DFT results

| crystal | system | theory | remark | result |
|---|---|---|---|---|
| elementary step BF3* + * → BF2* + F* on Ir(100) | - | rev-vdW-DF2 | not checked against measurements | reaction energy (each species adsorbed separately) 0.46 eV |
| bare monoclinic-phase HfO2 (001) substrate | surface Hf atom (bonded to 6 O; 0.9 Å below the adsorbate-free surface's top heavy atom) beside reacted SiF4 (split into F3Si (on Hf and O) and F (on Hf)), θ = 0.95 nm⁻² | r²SCAN on r²SCAN+rVV10 geometries | the surface is metastable, as it has a lower form; other products may be lower | Bader charge of Hf (ground state) 2.62 e; Bader charge of Hf (with the core hole, counting its charge) 2.77 e |
| 4H-SiC | Ga-O pair (Ga(Si)–O(i)), 4H polytype, charge 0, spin 1/2, on the quasi-cubic site of Si, about Cs symmetry, nucleus: Si with 1 O at 1.65 Å and 3 C at 1.84 to 1.85 Å, 2.63 Å from the atom with the most spin | r²SCAN on HSE06 geometries | the isotropic part lacks core polarization | isotropic ²⁹Si hyperfine coupling a -60.1 MHz; axial ²⁹Si hyperfine coupling b (A∥ = a + 2b) -4.01 MHz |
| reaction Zn(C2H5)2(g) + 1/4 [CuCl]4(g) → Cu(s) + Zn(C2H5)Cl(g) + 1/2 C2H4(g) + 1/2 C2H6(g) | - | ωB97M-V with measured sublimation enthalpies | this method missed its lab check | reaction enthalpy at 298 K -0.98 eV |
| a-InGaZnO4 model prepared by cooling at 3 K/ps | Ga atom (neighbours O at 1.81, 1.93, 1.99 and 2.32 Å; H at 1.68 Å; nearest metal Zn at 3.10 Å; 1.68 Å from the defect) at an O vacancy holding one H (charge 0; as H on metal; the missing O was bonded to 3 Ga; nearest metals Ga at 1.7 Å, Ga at 1.9 Å, Ga at 2.2 Å, Ga at 3.0 Å and Zn at 3.4 Å) | r²SCAN | a learned potential made the glass; this form is never the stable one in HSE06 | net s spin on the atom (in its PAW sphere) 0.025 electrons; net p spin on the atom (in its PAW sphere) 0.040 electrons; net d spin on the atom (in its PAW sphere) 0.009 electrons |
| MoOCl4* dissociation to MoCl4* + O* on Al/Mo(110) with 14.3 Al atoms/nm² | 1.12 nm² surface supercell | harmonic transition-state theory on RPBE//rev-vdW-DF2 | the saddle has no imaginary mode on a rigid slab; may be too fast, as any rise to the separated fragments isn't counted | log10 of the reaction probability per collision from the gas (300 °C) 0.0 |
| NiSi2 | (375) facet, structure: fluorite (C1), reconstruction: none, vicinal to: (111), terrace termination: full Si-Ni-Si layer, edge termination: second lowest in PBEsol energy at mid-range μ, least coordinated atom: Si (CN 5), composition: stoichiometric | RPBE on rescaled PBEsol geometries | not checked against measurements | work function 4.7 eV |
| non-polar orthorhombic (Pbcn) Hf0.5Zr0.5O2 with Al on 6.25% of the cation sites and Ta on 6.25% of the cation sites | clamped to the polar phase's (001) plane at 0% biaxial strain, in its own lowest orientation, one quasi-random Hf14Zr14Al2Ta2O64 cell | r²SCAN | not checked against measurements | shortest edge of the pseudocubic cell 5.010 Å; middle edge of the pseudocubic cell 5.274 Å; longest edge of the pseudocubic cell 5.585 Å |
| pristine (-111) facet of monoclinic-phase ZrO2 | ordered monolayer of the carboxylic acid C8H8O2 (R-COOH → RCOO* + H*, R = benzyl, H* on a surface anion) | optB88-vdW on rev-vdW-DF2 geometries | not checked against measurements; a small difference, which magnifies errors | reaction energy per added molecule (on going from 2.25 to 4.51 per nm², negative if favourable) -1.7 eV |
| PtF6 (g) + 3 HCHO (g) = Pt (s) + 3 CO (g) + 6 HF (g) | - | ωB97M(2) with measured sublimation enthalpies | the same calculation in ωB97M-V missed its lab check | reaction enthalpy at 298 K -10.78 eV |
| O at an interstitial site in amorphous In-Ga oxide (In:Ga = 3:1 at. ratio) | site mean | HSE06 (relaxed in HSE06) + transition-state theory with r²SCAN prefactors | a learned potential made the glass; not checked against measurements; it may sooner change its charge at some sites; a lower hop is often missed; leaves out hops that are too fast for the theory, which lowers the mean | log10 of the lowest-barrier hop's rate per second (charge -2, the spare oxide ion moves on, at 100 °C) 1.1; log10 of the lowest-barrier hop's rate per second (charge -2, the spare oxide ion moves on, at 250 °C) 4.6; log10 of the lowest-barrier hop's rate per second (charge -2, the spare oxide ion moves on, at 400 °C) 6.5 |
| H-terminated 3C-SiC(001)-(2×1) | neutral Ge atom on Si's site, surface cell area 1.52 nm² | rev-vdW-DF2//r²SCAN+rVV10 | r2SCAN+rVV10 missed its lab check | segregation energy from the ninth atomic layer to the top atomic layer (negative if favourable) -0.62 eV; segregation energy from the ninth atomic layer to the third atomic layer (between the dimer rows) (negative if favourable) -0.02 eV; segregation energy from the ninth atomic layer to the third atomic layer (under a dimer row) (negative if favourable) 0.01 eV |